Bi2NiO4 (space group P4/ncc); r²SCAN+U; energy of formation -1.26 eV per atom
MgTaN2 (space group P63/mmc); r²SCAN; energy of formation -1.30 eV per atom
silver gold gallium sulfide (AgAuGa2S4) (space group Pbam); r²SCANh; energy of formation -0.61 eV per atom
K12WO6 (space group R-3); r²SCAN; energy of formation -1.25 eV per atom
AgCdIn2 intermetallic (space group P4/mmm); r²SCAN; energy of formation 0.04 eV per atom
mercury beryllium telluride (HgBe2Te3) (space group Fdd2); r²SCAN; energy of formation -0.34 eV per atom
Ag2GaBTe4 (space group I-4); r²SCAN; energy of formation -0.10 eV per atom
zirconium copper oxide (Zr3CuO) (space group Cmcm); r²SCAN; energy of formation -1.28 eV per atom
Al2GeN4Zn (space group I-4); HSE; energy of formation -0.86 eV per atom
Cd3ZnTe4 (space group I-42m); HSE06+D3; energy of formation -0.48 eV per atom
ZnAl3GeN5 (space group P21); r²SCAN; energy of formation -1.10 eV per atom
KCuZnP4 (space group F222); HSE; energy of formation -0.31 eV per atom
AsCaP2 (space group P-1); r²SCAN; energy of formation -0.69 eV per atom
copper gold niobium selenide (Cu3Au3Nb2Se8) (space group R3m); HSE; energy of formation -0.55 eV per atom
yttrium germanide (YGe4) (space group Cmmm); r²SCAN; energy of formation -0.25 eV per atom
SnMo4Tc2Se8 (space group P-1); r²SCAN+rVV10; energy of formation -0.62 eV per atom
Bi2O12Sr2Ti3Zn (space group R3); r²SCAN; energy of formation -2.69 eV per atom
Li3PbBi3Te7 (space group R3); r²SCAN; energy of formation -0.58 eV per atom
lithium copper silver antimonide (Li4CuAgSb2) (space group P2/m); r²SCAN+rVV10; energy of formation -0.46 eV per atom
Ca7ZrIrZn intermetallic (space group P4/nmm); r²SCAN; energy of formation -0.17 eV per atom
Zr2H3S2 (space group R3m); r²SCAN; energy of formation -1.06 eV per atom
molybdenum chromium aluminum boride (MoCrAlB2) (space group Cmcm); r²SCAN; energy of formation -0.41 eV per atom
MgMn5O7F (space group R3m); r²SCAN+U; energy of formation -2.26 eV per atom
BCCuF4O (space group R3m); r²SCAN+U+rVV10; energy of formation -2.05 eV per atom